PBEsol gives manganese cobalt phosphide (MnCo₅P) in P4/mmm, #123 a lattice constant a of 3.505 Å, a lattice constant c of 5.995 Å, a density of 8.582 g/cm³ and a mean distance to the nearest neighbour of 2.260 Å.

r2SCAN predicts that the Ti-Ir-Rh-Sn compound TiIrRhSn in I-4m2, #119 has a lattice constant a of 4.113 Å, a lattice constant c of 7.386 Å, a density of 12.27 g/cm³ and a mean distance to the nearest neighbour of 2.764 Å.

HSE06 gives SrPbHgO₂ICl in Cm, #8 (remark: doubtful: two programs disagree under PBEsol) a lattice constant a of 11.96 Å and a mean distance from the Hg site to its 2 nearest neighbours of 2.011 Å.

r2SCAN predicts that lithium yttrium sulfide (LiYS₂) in I4₁/amd, #141 has a lattice constant a of 5.430 Å, a lattice constant c of 11.19 Å, a density of 3.222 g/cm³ and a mean distance to the nearest neighbour of 2.716 Å.